r²SCAN gives EuAg<sub>3</sub>Au<sub>2</sub> intermetallic (Cmmm) (remark: doubtful: it includes the strain energy of another functional's geometry) an alloy formation enthalpy from the P6/mmm parent compounds EuAu<sub>5</sub> and EuAg<sub>5</sub> of -24.97 meV/atom.